Calculated properties

1. wurtzite indium mononitride, applied [1-100]–[0001] shear of +1.5%: r2SCAN+D3(BJ) energy relative to the unstrained cell 0.551 meV/atom, shear stress 0.759 GPa
2. BiGaF6 (R-3, no. 148), +1% (11-20) biaxial strain, out-of-plane dimension fixed: LDA (remark: doubtful: it relaxed to a cell whose proportions differ from the given one's by over 8%) energy relative to the unstrained cell 0.749 meV/atom, mean in-plane stress, positive in tension 0.864 GPa